Computed values

Crystal; Symmetry; Case; Functional; Remark; Result
Ti2CoPt2Si4; P-3m1; -; HSE; -; calculated band gap 0.00 eV
hexagonal copper monosulfide; P6_3/mmc, #194; -; PBEsol+DMFT; -; "largest lasting moment of a d shell in the paramagnet 0.028 μB; largest instantaneous moment of a d shell 0.508 μB; mass enhancement of the quasiparticles 1.025"
rhombohedral Al7P5As2; R3m, #160; -; GGA-PBEsol; -; mean electron mass 0.32 m_e
tetragonal Rb2O8IBr; I-4m2, #119; -; GGA-PBEsol; -; calculated smallest direct gap 2.336 eV
tetragonal CsNaOsO4; I-4, #82; -; GGA-PBEsol; -; "density 4.227 g/cm³; mean distance to the nearest neighbour 2.062 Å; lattice constant a 6.343 Å; lattice constant c 8.009 Å; mean distance from the Na site to its 4 nearest neighbours 2.326 Å"
monoclinic C2H10BN; P2_1/c, #14; -; r2SCAN+D3(BJ); -; calculated smallest direct gap 6.847 eV
monoclinic Sr2SiCN4; C2/m, #12; under biaxial strain of -0.8% in the (001) plane; r²SCAN; -; volume 18.2 Å³/atom
trigonal Nb4Mo3Ni2; P-3m1, #164; uniaxially strained by -0.75% along [1-100]; r2SCAN+SOC; -; density of states within about 0.2 eV of the Fermi level 1.041 states/eV per atom
tetragonal FeGa4Al; I4/mcm, #140; -; MACE-MPA-0 (machine-learned potential); -; "elastic constant C44 33.71 GPa; Poisson's ratio (Hill average) 0.252; longitudinal speed of sound in a polycrystal 4.383 km/s; transverse speed of sound in a polycrystal 2.523 km/s; elastic Debye temperature 335.6 K"
tetragonal U2BiN2; I4/mmm, #139; -; HSE; -; calculated band gap 0.00 eV
trigonal Nb4W2Mo3; P-3m1, #164; -; LDA (VWN); doubtful; density of states within about 0.2 eV of the Fermi level 0.570 states/eV per atom
Sc2Pd9Ga; P4/mmm; -; HISS; -; density of states within about 0.4 eV of the Fermi level 0.376 states/eV per atom
cubic LaCu5; F-43m, #216; -; optB86b-vdW; -; density of states within about 0.2 eV of the Fermi level 0.501 states/eV per atom
Mg2ZnAs2; Ibam; -3% uniaxial strain along [001]; r²SCAN; -; "longest distance from As to its first shell of neighbours 3.065 Å; mean transverse strain 1.301 %"
Al4As3Sb; R3m; +2% uniaxial strain along [0001], other dimensions held; HSE; -; mean electron mass 0.32 m_e
In3GaAl6As6Sb4; C2; -; GGA-PBEsol; -; calculated smallest direct gap 0.629 eV
dry ice (carbon dioxide); -; -; r2SCAN+D3(BJ); -; mean electron mass 0.71 m_e
monoclinic Mg2GeSn3O6; Cm, #8; -; HSE; -; "lattice constant a 15.85 Å; lattice constant b 5.326 Å; lattice constant c 5.256 Å; density 4.563 g/cm³; mean distance to the nearest neighbour 2.064 Å; β of the conventional cell 109.9 °"
orthorhombic HgAs2; Pna2_1, #33; -; GGA-PBEsol; -; bulk modulus 49 GPa
TiFe5; F-43m; -; SevenNet-l3i5 (machine-learned potential); -; "shear modulus (Hill average) 57.01 GPa; Young's modulus (Hill average) 148.2 GPa; elastic constant C11 179.6 GPa; elastic constant C12 94.66 GPa; elastic constant C44 69.46 GPa; Poisson's ratio (Hill average) 0.299"
hexagonal LaAu; P6_3/mmc, #194; -; BEEF-vdW; -; "density of states within about 0.2 eV of the Fermi level 1.064 states/eV per atom; mean Fermi velocity 2.229 10⁵ m/s"
trigonal BeCdHgSe3; P3m1, #156; under biaxial strain of -1% in the (0001) plane; GGA-PBEsol; doubtful: the gap is so narrow that the bands may be inverted; hole mass (harmonic mean over directions) 0.091 m_e
tetragonal Rb2SBr4; I4/mmm, #139; -; AM05; -; "elastic constant C33 15.68 GPa; elastic constant C44 4.20 GPa; Poisson's ratio (Hill average) 0.254; longitudinal speed of sound in a polycrystal 2.098 km/s; transverse speed of sound in a polycrystal 1.204 km/s; elastic Debye temperature 117.2 K"
cubic KFeTa2O6; Fm-3m, #225; -; GGA-PBEsol; not the ground state; energy of formation -2.18 eV/atom
rhombohedral Rb5CuBiP; R3m, #160; -; GGA-PBEsol; -; hole mass (harmonic mean over directions) 1.075 m_e
monoclinic C4H10; P2_1/c, #14; under biaxial strain of -3.6% in the (001) plane; r2SCAN+D3(BJ); doubtful: two programs disagree under rVV10; mean electron mass 1.96 m_e
monoclinic WTiV2O8; Cm, #8; -; GGA-PBEsol; -; "density of states within about 0.4 eV of the Fermi level 0.389 states/eV per atom; spin polarisation near the Fermi level 36.24 %; largest spin moment on one atom 1.652 μB"
monoclinic La4Rh2Cu3Au; Cm, #8; under biaxial strain of -1% in the (001) plane; GGA-PBEsol; -; volume 21.6 Å³/atom
monoclinic CH3Cl; P2_1/c, #14; 2 GPa; r2SCAN+D3(BJ); -; mean electron mass 1.28 m_e
Pt2Nb2MoWS12; C2; -; rev-vdW-DF2; -; energy of formation -0.68 eV/atom
Sc3Cu2Si4; C2/m; -; SevenNet-l3i5 (machine-learned potential); -; volume 16.0 Å³/atom
Ta2Pd2AlIn; P-4m2; -; SevenNet-l3i5 (machine-learned potential); -; lowest optical phonon at the zone centre (negative if imaginary) 83.55 cm⁻¹